| Formula | Symmetry | Case | Functional | Remark | Result | experimental value |
|---|---|---|---|---|---|---|
| Sc$_2$Cu$_2$GeSn | P3m1 | - | r²SCAN | doubtful | ρ$_{ab}$ (phonon-limited, 300 K) 19.41 micro-ohm cm; ρ$_c$ (phonon-limited, 300 K) 58.81 micro-ohm cm; electron-phonon coupling strength λ 0.071; electron mean free path at 300 K 27.50 nm | - |
| TaTi3 | I4/mmm | - | GGA-PBEsol | doubtful | ρ$_{ab}$ (phonon-limited, 300 K) 76.30 micro-ohm cm; ρ$_c$ (phonon-limited, 300 K) 53.77 micro-ohm cm; electron-phonon coupling strength λ 1.784; electron mean free path at 300 K 1.051 nm | - |
| ZrAgAl | I4mm | - | r²SCAN | - | ρ$_{ab}$ (phonon-limited, 300 K) 14.65 micro-ohm cm; ρ$_c$ (phonon-limited, 300 K) 18.91 micro-ohm cm; electron-phonon coupling strength λ 0.237; electron mean free path at 300 K 11.29 nm | - |
| Ti$_2$AlC MAX phase | P6$_3$/mmc | - | GGA-PBEsol | - | ρ$_{ab}$ (phonon-limited, 300 K) 8.354 micro-ohm cm; ρ$_c$ (phonon-limited, 300 K) 34.22 micro-ohm cm; electron-phonon coupling strength λ 0.151; electron mean free path at 300 K 15.98 nm | resistivity = 36 μΩ cm (211 MAX phase, 300 K), resistivity = 22.6 μΩ cm (298 K, electrical conductivity) |
| B$_3$N$_2$As | P3m1 | under an applied pressure of 6 GPa | GGA-PBEsol | - | ρ$_{ab}$ (phonon-limited, 300 K) 13.48 micro-ohm cm; ρ$_c$ (phonon-limited, 300 K) 23.95 micro-ohm cm; electron-phonon coupling strength λ 0.437; electron mean free path at 300 K 11.31 nm | - |
| CaMgPd$_2$Al$_2$ | P$\bar{3}$m1 | - | r²SCAN | - | ρ$_{ab}$ (phonon-limited, 300 K) 9.463 micro-ohm cm; ρ$_c$ (phonon-limited, 300 K) 40.77 micro-ohm cm; electron-phonon coupling strength λ 0.517; electron mean free path at 300 K 9.872 nm | - |
| SrLa | P4/nmm | lattice fixed to that of CaLa | GGA-PBEsol | - | ρ$_{ab}$ (phonon-limited, 300 K) 61.93 micro-ohm cm; ρ$_c$ (phonon-limited, 300 K) 285.8 micro-ohm cm; electron-phonon coupling strength λ 0.679; electron mean free path at 300 K 2.330 nm | - |
| TiV$_2$WN$_4$ | P3m1 | lattice fixed to that of TiTa$_2$WN$_4$ | r²SCAN | doubtful | ρ$_{ab}$ (phonon-limited, 300 K) 46.79 micro-ohm cm; ρ$_c$ (phonon-limited, 300 K) 5373 micro-ohm cm; electron-phonon coupling strength λ 0.228; electron mean free path at 300 K 5.503 nm | - |
| YAuInGa$_4$ | P4/mmm | - | r²SCAN | - | ρ$_{ab}$ (phonon-limited, 300 K) 19.20 micro-ohm cm; ρ$_c$ (phonon-limited, 300 K) 42.17 micro-ohm cm; electron-phonon coupling strength λ 0.690; electron mean free path at 300 K 5.802 nm | - |
| AlB2-type zirconium diboride | P6/mmm | - | r²SCAN | doubtful: two programs disagree under PBEsol | ρ$_{ab}$ (phonon-limited, 300 K) 4.862 micro-ohm cm; ρ$_c$ (phonon-limited, 300 K) 5.917 micro-ohm cm; electron-phonon coupling strength λ 0.126 | resistivity = 9.2 μΩ cm (298 K) |
| BaMgPd$_2$Zn | I$\bar{4}$m2 | - | r²SCAN | - | ρ$_{ab}$ (phonon-limited, 300 K) 11.48 micro-ohm cm; ρ$_c$ (phonon-limited, 300 K) 27.02 micro-ohm cm; electron-phonon coupling strength λ 0.204; electron mean free path at 300 K 16.25 nm | - |
| IrRh$_2$ | I4/mmm | - | r²SCAN | - | ρ$_{ab}$ (phonon-limited, 300 K) 5.317 micro-ohm cm; ρ$_c$ (phonon-limited, 300 K) 6.411 micro-ohm cm; electron-phonon coupling strength λ 0.409; electron mean free path at 300 K 7.729 nm | - |
| Y$_4$SiGeS$_2$ | I$\bar{4}$m2 | - | r²SCAN | doubtful | ρ$_{ab}$ (phonon-limited, 300 K) 34.98 micro-ohm cm; ρ$_c$ (phonon-limited, 300 K) 32.19 micro-ohm cm; electron-phonon coupling strength λ 0.117; electron mean free path at 300 K 19.48 nm | - |
| Ti$_6$AuAs$_2$ | P$\bar{6}$2m | - | r²SCAN | - | ρ$_{ab}$ (phonon-limited, 300 K) 112.3 micro-ohm cm; ρ$_c$ (phonon-limited, 300 K) 23.80 micro-ohm cm; electron-phonon coupling strength λ 0.319; electron mean free path at 300 K 3.954 nm | - |
| V3Zn | P4/mmm | - | r²SCAN | - | ρ$_{ab}$ (phonon-limited, 300 K) 36.72 micro-ohm cm; ρ$_c$ (phonon-limited, 300 K) 56.71 micro-ohm cm; electron-phonon coupling strength λ 0.710; electron mean free path at 300 K 2.342 nm | - |
| MgLu$_2$N | P6$_3$/mmc | - | GGA-PBEsol | - | ρ$_{ab}$ (phonon-limited, 300 K) 26.51 micro-ohm cm; ρ$_c$ (phonon-limited, 300 K) 100.8 micro-ohm cm; electron-phonon coupling strength λ 0.479; electron mean free path at 300 K 3.940 nm | - |
| TiTa$_5$C$_6$ | P$\bar{3}$m1 | - | r²SCAN | - | ρ$_{ab}$ (phonon-limited, 300 K) 21.45 micro-ohm cm; ρ$_c$ (phonon-limited, 300 K) 21.50 micro-ohm cm; electron-phonon coupling strength λ 0.810; electron mean free path at 300 K 4.032 nm | - |
| La3CdAl3Ge2 | P-62m | - | r²SCAN | doubtful | ρ$_{ab}$ (phonon-limited, 300 K) 131.6 micro-ohm cm; ρ$_c$ (phonon-limited, 300 K) 189.6 micro-ohm cm; electron-phonon coupling strength λ 0.559; electron mean free path at 300 K 3.248 nm | - |
| W$_2$Mo | P4/mmm | - | GGA-PBEsol | - | ρ$_{ab}$ (phonon-limited, 300 K) 5.726 micro-ohm cm; ρ$_c$ (phonon-limited, 300 K) 5.866 micro-ohm cm; electron-phonon coupling strength λ 0.319; electron mean free path at 300 K 14.61 nm | - |
| LaAuAl3 | I4mm | - | r²SCAN | - | ρ$_{ab}$ (phonon-limited, 300 K) 13.74 micro-ohm cm; ρ$_c$ (phonon-limited, 300 K) 16.13 micro-ohm cm; electron-phonon coupling strength λ 0.222; electron mean free path at 300 K 16.78 nm | - |
| calcium diazenide (CaN$_2$) | I4/mmm | lattice fixed to that of SrN$_2$ | GGA-PBEsol | - | ρ$_{ab}$ (phonon-limited, 300 K) 70.30 micro-ohm cm; ρ$_c$ (phonon-limited, 300 K) 35.03 micro-ohm cm; electron-phonon coupling strength λ 0.971; electron mean free path at 300 K 2.407 nm | - |
| W$_3$TiSi$_8$ | P4/mmm | - | r²SCAN | - | ρ$_{ab}$ (phonon-limited, 300 K) 14.57 micro-ohm cm; ρ$_c$ (phonon-limited, 300 K) 122.1 micro-ohm cm; electron-phonon coupling strength λ 0.250; electron mean free path at 300 K 16.65 nm | - |
| CaTiIr | P4/nmm | - | r²SCAN | - | ρ$_{ab}$ (phonon-limited, 300 K) 72.55 micro-ohm cm; ρ$_c$ (phonon-limited, 300 K) 214.8 micro-ohm cm; electron-phonon coupling strength λ 0.732; electron mean free path at 300 K 1.856 nm | - |
| ZrW$_2$Mo$_2$C$_5$ | P3m1 | lattice fixed to that of TaW$_2$Mo$_2$C$_5$ | r²SCAN | - | ρ$_{ab}$ (phonon-limited, 300 K) 20.06 micro-ohm cm; ρ$_c$ (phonon-limited, 300 K) 75.66 micro-ohm cm; electron-phonon coupling strength λ 0.505; electron mean free path at 300 K 8.705 nm | - |